DFT results

HISS run on Co3Si (Pm-3m, #221), ε_biax = +1.5% in the (111) plane, all other strains zero finished: net spin moment = 1.23 μ_B/atom
r2SCAN run on CrTaAs2 (P-3m1) finished: net spin moment = 0.00 μ_B/atom
HISS run on TlCo3Mn2 (Cmmm, #65), cell parameters taken from Mn2Co3Al finished: net spin moment = 2.27 μ_B/atom
PBEsol run on GaV3O8 (Cm, #8), [010] axis strained uniaxially by -1.2% finished: net spin moment = 0.17 μ_B/atom
PBEsol+SOC run on AlCuCo2 (I4/mmm, #139) finished: net spin moment = 0.53 μ_B/atom
r2SCAN run on ZnCoMn2 (P4mm, #99), (100) biaxial strain, ε = -1.5% finished: net spin moment = 2.18 μ_B/atom
PBEsol run on SnV4N2Se (P-6m2, #187) finished: net spin moment = 0.07 μ_B/atom
HISS run on Mn6SSe2Te3 (Pm), on the lattice of Mg6SSe2Te3 finished: net spin moment = 2.50 μ_B/atom
PBEsol run on PbIr2Sc (Fm-3m, #225) finished: net spin moment = 0.18 μ_B/atom
r2SCAN run on ScV3O6 (R3) finished: net spin moment = 0.60 μ_B/atom
HSE06 run on CaMn2As2 (P-3m1), +3% biaxial strain in the (0001) plane, other dimensions held (remark: not the ground state) finished: net spin moment = 2.00 μ_B/atom
HSE06 run on Zn2RhGd3 (P4/mmm, #123) finished: net spin moment = 3.71 μ_B/atom
r²SCAN+rVV10 run on Ag2Cu2Co (P3m1, #156), at p = 16 GPa finished: net spin moment = 0.39 μ_B/atom
optPBE-vdW run on Hf8Co2MgAg (I4/mmm) finished: net spin moment = 0.07 μ_B/atom
r2SCAN run on MgNdPtGe2 (I-4m2) finished: net spin moment = 0.65 μ_B/atom
r2SCAN run on BaMn2Sn2 (I4/mmm) finished: net spin moment = 0.00 μ_B/atom